{"compound": "PbZnS2", "space_group": "Cm", "system": "(010) surface, 7.5 Å film", "method": "HSE06@PBE", "remark": "doubtful: the cells may differ in a second way, such as a distortion that only some of them made, so their differences needn't come from the stated change", "electron affinity [eV]": 2.97}